Computed values

Crystal; Symmetry; System; Method; Result; experiment
orthorhombic ordered Ge0.125Si0.875; Amm2, orthorhombic; -; HSE06@PBE; theoretical smallest direct gap 1.198 eV; -
Ruddlesden–Popper Sr2FeO3F; -; +1% biaxial strain in the (001) plane; DFT (PBE); "lattice constant a 3.917 Å; lattice constant c 13.24 Å; density 4.873 g/cm³; mean distance to the nearest neighbour 2.184 Å; shortest distance from F to its first shell of neighbours 2.485 Å; longest distance from F to its first shell of neighbours 3.239 Å"; unstrained Sr2FeO3F (P4/nmm): a = 3.866, c = 13.177 Å
tetragonal PbAl2HfO6; I-42m, tetragonal; -; r2SCAN meta-GGA; volume 10.3 Å³/atom; -
monoclinic WMo3S6Se2; Cm, monoclinic; at 2 GPa; PBE+D3(BJ); theoretical band gap 0.59 eV; -
rhombohedral PtPdSi4; R-3m, rhombohedral; +3% shear strain between [1-100] and [0001]; DFT (PBE); "density of states within about 0.2 eV of the Fermi level 0.447 states/eV per atom; shear stress -0.403 GPa"; -
ordered In0.5Ga0.5S; -; two-dimensional (2D) nanosheet; DFT (PBE); mean in-plane Young's modulus of the sheet 61.44 N/m; -
orthorhombic Ca2Pd2Ge; Fdd2, orthorhombic; +0.5% biaxial strain in the (100) plane; DFT (PBEsol); "longest distance from Ge to its first shell of neighbours 2.514 Å; strain normal to the (100) plane -0.498 %"; -
rhombohedral BiFeO3; R3c, rhombohedral; +2.25% biaxial strain in the (0001) plane; TPSS; "hole mass (harmonic mean over directions) 3.651 m_e; largest spin moment on one atom 3.768 μB"; unstrained BiFeO3 (R3c): ordered moment 3.75 μB (for Fe)
monoclinic ordered CdS0.8Se0.2; Cm, monoclinic; +1% biaxial strain in the (010) plane; GLLB-SC; theoretical band gap 1.89 eV; -
MnS2; Pa-3; -; DFT-LDA; net moment 0.33 μB/atom; -
Ta2N; P-3m1; -; PET-MAD-S 1.6 (machine-learned potential); volume 13.4 Å³/atom; -
tetragonal Sr2HfRuO6; I4/m, tetragonal; -; revPBE; net moment 0.20 μB/atom; -